| Crystal | Symmetry | System | Method | Remark | Result |
|---|---|---|---|---|---|
| Ga2S2Te | I41md | Sb substituting for S, 1 in 12 | DFT-HSE06 | doubtful: a missing or small moment may come from starting with too little spin, or none | calculated width of the largest electronic gap close to E<sub>F</sub> 1.982 eV; total spin magnetic moment of the cell 0.000 Bohr magnetons; largest local magnetic moment (spin contribution) 0.000 Bohr magnetons |
| (110) Zr<sub>4</sub>WZn<sub>3</sub> surface | P4/mmm, No. 123 | 9.5 Å slab | DFT-r2SCAN | - | surface energy γ 1.91 J/m2 |
| (100) ordered Sc<sub>0.25</sub>In<sub>0.5</sub>Al<sub>0.25</sub>N surface | I-4, No. 82 | 7.2 Å slab | DFT-r2SCAN | - | avg. NN distance r<sub>NN</sub> 1.945 Å; geometric slab thickness excluding atomic radii 6.383 Å; separation of the closest pair of atoms 1.816 Å |
| (10-10) ZrCoC surface | P-62m, No. 189 | 20.6 Å slab | DFT-r2SCAN | - | DOS near E<sub>F</sub> (about ±0.2 eV) 0.259 states/eV per atom; spin polarisation near the Fermi level -17.32 %; largest local magnetic moment (spin contribution) 1.589 Bohr magnetons |
| Cu<sub>3</sub>AlS<sub>4</sub> | I-42m, No. 121 | Cl on the S site, on 1 of 16 sublattice sites | DFT-HSE06 | - | DOS near E<sub>F</sub> (about ±0.4 eV) 0.489 states/eV per atom |
| CaV2O6 | C2/c | Ti substituting for V, 1 in 8 | r2SCAN+rVV10 | doubtful | calculated width of the largest electronic gap close to E<sub>F</sub> 2.462 eV |
| La<sub>6</sub>NSe<sub>3</sub>S<sub>2</sub> | C2/m, No. 12 | neutral La vacancy (site 1 of 2), pure-element reservoirs, 36-atom supercell | DFT-r2SCAN | - | formation energy 2.48 eV |
| RhCo | C2/m | - | DFT-PBEsol | without LO-TO splitting | top zone-centre optical mode 261 1/cm |
| SrPtAs | - | (11-20) film, about 11 Å thick (on the ordered crystal's own axes), with Ba for the outermost Sr | MS1 | - | workfunction 3.20 eV |
| MgSc<sub>2</sub>Au | P4/mmm, No. 123 | Mn on the Mg site, on 1 of 8 sublattice sites | r2SCAN+rVV10 | - | DOS near E<sub>F</sub> (about ±0.4 eV) 0.564 states/eV per atom |
| CuIn<sub>2</sub>Se<sub>3</sub>Cl | P1, No. 1 | neutral Cu vacancy, pure-element reservoirs, 35-atom supercell | DFT-r2SCAN | - | formation energy 0.97 eV |
| ordered AlP<sub>0.125</sub>As<sub>0.875</sub> | R3, No. 146 | neutral As-on-Al antisite defect (site 4 of 4), pure-element reservoirs, 64-atom supercell | MACE-MPA-0 (machine-learned potential) | - | formation energy 1.21 eV |